First-principles data

ZnO:H (P6_3mc, N_H = 5.9×10²⁰ cm⁻³, substitutional on 1.39% of the O sublattice), neutral dopants arranged periodically, fixed undoped r2SCAN cell, without spin-orbit interaction
functional: TASK on r²SCAN geometries
remark: the same calculation in HSE06 missed its lab check
m*_opt ∥ c (undoped host, rigid bands, same n): 0.386 mₑ
optical effective mass perpendicular to the c axis (undoped host, rigid bands, same electron concentration): 0.404 mₑ